Q: What does DFT-HSE06 give for Pb2Zn3S2Se3 [Imm2] (on the lattice of Cd2Zn3S2Se3)?
A: The calculated band gap E$_{g}$ is 0.52 eV.

Task: estimate the DFT-PBEsol result for NbCoSi [Imma].
Answer: calculated band gap E$_{g}$ 0.00 eV

Task: estimate the HSEsol result for TiSn2S2Se4 [P3m1] (at 3 GPa).
Answer: calculated band gap E$_{g}$ 0.44 eV

Task: estimate the DFT-PBEsol result for RhKBr$_{6}$ [R$\bar{3}$, No. 148].
Answer: E$_{form}$ -0.74 eV per atom

Task: estimate the MS-PBEl result for HgPbTe$_{2}$ [Amm2, No. 38] (remark: doubtful).
Answer: average Fermi velocity 4.717 10⁵ m/s

Q: What does optB88-vdW give for SnCuPd$_{2}$ [P4/mmm, No. 123] (at p = 4 GPa)?
A: The average DOS within approximately ±0.2 eV of the Fermi level is 0.414 states/eV per atom and the average Fermi velocity is 6.723 10⁵ m/s.

Q: What does DFT-r2SCAN give for Ga$_{2}$Cu$_{3}$Pt$_{2}$ [R3m, No. 160]?
A: The volume is 13.8 Å^3/atom.

Q: What does DFT-r2SCAN give for NdRh2Cd [Pmma]?
A: The lowest optical-branch frequency at the BZ center (negative for an imaginary mode) is 38.88 1/cm.

Task: estimate the optPBE-vdW result for Al$_{5}$CoRh$_{2}$W$_{2}$ [P$\bar{1}$, No. 2] (ordered, space group P$\bar{1}$) (remark: doubtful: it includes the strain energy of another functional's geometry).
Answer: E$_{form}$ -0.46 eV per atom

Q: What does DFT-r2SCAN give for Zr5Sb4 [P63/mcm]?
A: The a is 8.816 Å, the cell length c is 5.958 Å, the D$_{calc}$ is 7.811 g cm⁻³ and the ⟨d$_{NN}$⟩ is 2.913 Å.

Q: What does HISS+SOC give for WMoV$_{4}$Ti$_{2}$Ge$_{4}$ [Cm, No. 8] (cell parameters taken from Ti$_{2}$V$_{4}$MoWSi$_{4}$)?
A: The calculated band gap E$_{g}$ is 0.00 eV.

Q: What does DFT-PBEsol give for PdNbSi [Imma, No. 74]?
A: The E$_{form}$ is -0.59 eV per atom.

Q: What does rVV10 give for C$_{8}$H$_{8}$Fe$_{2}$N$_{8}$O$_{4}$S$_{2}$ [P$\bar{1}$, No. 2] (remark: doubtful: a label or description may not fit the structure that was computed)?
A: The lowest optical-branch frequency at the BZ center (negative for an imaginary mode) is 24.00 1/cm.

Task: estimate the HSE06@PBE result for CdBa$_{2}$N$_{2}$ [I4/mmm, No. 139] (-0.5% uniaxial deformation along [110]).
Answer: calculated lowest direct bandgap 1.181 eV

Task: estimate the DFT-PBEsol result for SnFeLa$_{3}$ [P4mm, No. 99].
Answer: E$_{form}$ -0.41 eV per atom

Q: What does BEEF-vdW give for ZnSnPb$_{5}$Se$_{7}$ [R3m, No. 160] (+2% uniaxial deformation along [0001])?
A: The volume is 30.0 Å^3/atom.

Q: What does HISS give for Cu$_{5}$AgNi$_{2}$ [Pmm2, No. 25] (-3% uniaxial deformation along [100])?
A: The calculated band gap E$_{g}$ is 0.00 eV.

Task: estimate the rev-vdW-DF2 result for 1T-hafnium(IV) sulfide [P$\bar{3}$m1, No. 164] (-1% uniaxial deformation along [0001]).
Answer: electron effective mass m* 0.57 m_e

Q: What does SCAN+rVV10 give for NaBaAgTiS4 [I-4]?
A: The calculated band gap E$_{g}$ is 1.22 eV.

Task: estimate the r2SCAN+D3(BJ) result for SnV$_{2}$WS$_{8}$ [P2/m, No. 10] (remark: doubtful).
Answer: bulk modulus 38 GPa

Task: estimate the MACE-MPA-0 (machine-learned potential) result for BaGe$_{7}$P$_{12}$ [R$\bar{3}$, No. 148] (biaxial ε$_{∥}$ = +2%, (0001) plane).
Answer: E$_{strained}$ − E$_{unstrained}$ 5.383 meV atom⁻¹ and ⟨σ$_{∥}$⟩ (tension positive) 1.874 GPa

Q: What does HISS give for Ru$_{2}$FeNb$_{3}$Ti$_{6}$ [Cmmm, No. 65] (uniaxially strained by -4.5% along [100], zero transverse strain)?
A: The average DOS within approximately ±0.4 eV of the Fermi level is 0.513 states/eV per atom.

Task: estimate the DFT-PBEsol result for CdGa2O4 [P-42m] (remark: without LO-TO splitting).
Answer: ω$_{max}$(Γ) 658 1/cm

Q: What does HSE06+D3(BJ) give for In$_{2}$SSe$_{2}$ [R3m, No. 160]?
A: The calculated band gap E$_{g}$ is 0.86 eV.

Q: What does DFT (LDA) give for C$_{10}$H$_{24}$Cu$_{2}$N$_{4}$O$_{8}$ [P$\bar{1}$, No. 2] (remark: not the ground state; doubtful)?
A: The electron effective mass m* is 3.34 m_e.

Q: What does DFT-r2SCAN give for rhombohedral BiFeO3 [R3c] (+4.5% shear strain between [1-100] and [0001])?
A: The calculated lowest direct bandgap is 1.891 eV.

Task: estimate the r2SCAN+D3(BJ) result for GeCl$_{3}$ [R$\bar{3}$, No. 148] (at p = 3 GPa).
Answer: volume 24.8 Å^3/atom

Task: estimate the AM05 result for SnBaCl$_{4}$ [P4/mmm, No. 123].
Answer: volume 29.8 Å^3/atom

Task: estimate the DFT-PBEsol result for Zn$_{3}$Mg$_{3}$S$_{5}$Se [P1, No. 1] (+2.4% uniaxial deformation along [100]).
Answer: hole effective mass m$_{h}$* harmonically averaged over directions 0.516 m_e, E$_{strained}$ − E$_{unstrained}$ 2.357 meV atom⁻¹ and longitudinal stress in uniaxial tension (+) or compression (−) 1.553 GPa

Q: What does GFN1-xTB (tight binding) give for ordered CuI$_{0.75}$Cl$_{0.25}$ [P$\bar{4}$3m, No. 215] (biaxial ε$_{∥}$ = -1%, (001) plane)?
A: The electron effective mass m* is 0.22 m_e.

Task: estimate the DFT-r2SCAN result for Hg$_{2}$Pb$_{3}$S$_{4}$Te [R3m, No. 160] (at p = 2 GPa).
Answer: calculated band gap E$_{g}$ 0.00 eV

Q: What does DFT-HSE06 give for Hg$_{2}$Mg$_{2}$S$_{3}$Se [Cmm2, No. 35]?
A: The calculated band gap E$_{g}$ is 1.86 eV.